Computed values

Crystal & Symmetry & System & Functional & Remark & Result \\
\hline
rhombohedral ScInGe2Sb2Te8 & R3m, no. 160 & - & rev-vdW-DF2 & doubtful: the cell and its end members may not have kept one structure & energy of mixing from ScGeSbTe4 and InGeSbTe4 in the R3m structure 1.695 meV/atom \\
trirutile magnesium tantalate(001) slab & - & slab thickness = 18.4 Å & DFT-PBEsol & - & electron affinity 4.81 eV \\